DFT results

- tetragonal ZrGe<sub>5</sub>Ta<sub>2</sub>C<sub>2</sub> in No. 139: hybrid DFT (HSE06) (remark: doubtful: the cell and its end members may not have kept one structure) formation energy referenced to the Pm-3m phases of Zr<sub>3</sub>TaC and Ge<sub>3</sub>TaC -155.0 meV/atom
- orthorhombic K<sub>4</sub>Cu<sub>4</sub>SeS<sub>3</sub> in No. 44, biaxially strained by +2.4% in the (010) plane: N12 computed band-gap energy 0.59 eV
- rhombohedral Pd<sub>3</sub>Sn<sub>2</sub>S<sub>2</sub> in No. 166: PET-OMat-S (machine-learned potential) lowest ω<sub>opt</sub>(Γ) (< 0 if imaginary) 36.15 1/cm
- orthorhombic Ba<sub>2</sub>SrO<sub>3</sub> in No. 71: DFT (r2SCAN) static dielectric constant ε<sub>0</sub> 39.9
- trigonal Hf<sub>2</sub>TiS<sub>6</sub> in No. 164, biaxially strained by -1% in the (0001) plane: r2SCAN+D3(BJ) (remark: without LO-TO splitting) highest-frequency Γ mode without LO–TO splitting 366 1/cm
- tetragonal Sr<sub>3</sub>Sc<sub>2</sub>O<sub>7</sub> in No. 139: DFT (PBEsol) N(E) within ~0.4 eV of E<sub>F</sub> 0.889 states/eV per atom, arithmetic mean of the Voigt and Reuss shear moduli 51.19 GPa, polycrystalline Young's modulus (Hill) 133.7 GPa, stiffness matrix element C11 229.7 GPa, stiffness matrix element C12 47.70 GPa, stiffness matrix element C13 64.26 GPa
- triclinic CaAuF<sub>5</sub> in No. 2, biaxially strained by +1% in the (001) plane: DFT (r2SCAN) lattice parameter a 4.333 angstrom, cell length c 5.926 angstrom, theoretical density 4.587 g/cm³, average nearest-neighbor distance 1.996 angstrom, distance from fluorine to the closest atom in its first coordination shell 1.924 angstrom, d<sub>max</sub> from F to its first coordination shell 2.166 angstrom
- monoclinic Cu<sub>2</sub>Al in No. 12, fixed Ag<sub>2</sub>Al cell: EAM (force field) (remark: without LO-TO splitting) highest-frequency Γ mode without LO–TO splitting 162 1/cm
- alpha-KrF2 in I4/mmm, at 6 GPa: HSE06+D3 computed minimum vertical band gap 5.293 eV
- tetragonal YMoGa in No. 129: DFT (r2SCAN) average volume per atom 20.2 A^3/atom
- tetragonal BaLaCoSe<sub>4</sub> in No. 107: DFT (PBEsol) average volume per atom 24.5 A^3/atom
- tetragonal Hg<sub>4</sub>S<sub>3</sub>Se in No. 139, fixed Cd<sub>4</sub>S<sub>3</sub>Se cell: hybrid DFT (HSE06) N(E) within ~0.2 eV of E<sub>F</sub> 0.341 states/eV per atom
- orthorhombic TiTaMo<sub>3</sub> in No. 42: SCAN+rVV10 N(E) within ~0.4 eV of E<sub>F</sub> 0.848 states/eV per atom
- orthorhombic GaBNSb in No. 26: DFT (r2SCAN) theoretical density 5.210 g/cm³, average nearest-neighbor distance 1.907 angstrom, lattice parameter a 3.229 angstrom, b 8.729 angstrom, cell length c 4.891 angstrom, mean distance between the antimony site and the 2 closest atoms 2.622 angstrom
- V3MoSi2 in Cmmm, on the lattice of Ti3MoSi2: PET-OMAD-S (machine-learned potential) lowest ω<sub>opt</sub>(Γ) (< 0 if imaginary) 129.2 1/cm
- hexagonal MoTaSe<sub>4</sub> in No. 187: DFT (LDA) average volume per atom 20.2 A^3/atom